| compound | symmetry | functional | result | measured |
|---|---|---|---|---|
| wurtzite zinc(II) sulfide | #186 | HSE | lattice constant a 3.834 Å; lattice constant c 6.278 Å; density 4.049 g/cm³; mean distance to the nearest neighbour 2.349 Å; shortest distance from S to its first shell of neighbours 2.349 Å; longest distance from S to its first shell of neighbours 2.353 Å | a = 3.822, c = 6.259 Å (hexagonal), density = 4.09 g/cm³ (wurtzite 2H, X-ray density) |
| HfIrGe | #187 | r²SCAN | lattice constant a 4.329 Å; lattice constant c 3.044 Å; density 14.91 g/cm³; mean distance to the nearest neighbour 2.641 Å | - |